DFT results

CsKCl2 (C2/m) | LDA | static εr: 13
Ga₆PN₅ (P31m) | PBEsol | static εr: 12
CdMgSeS (Cm) | PBEsol | static εr: 8
HfZnO₃ (R3c) | PBE | static εr: 35
Zn₄MgS₅ (I-4) | PBEsol | static εr: 8
rock-salt SrSe (Fm-3m) | PBEsol | static εr: 11; vs experimental value: static permittivity 8.5
ZnCdMgO₃ (P3m1) | PBE (remark: doubtful) | static εr: 21
chalcopyrite ZnGeP₂ (I-42d) | PBE (remark: doubtful) | static εr: 14; vs experimental value: static permittivity 11.48 (chalcopyrite)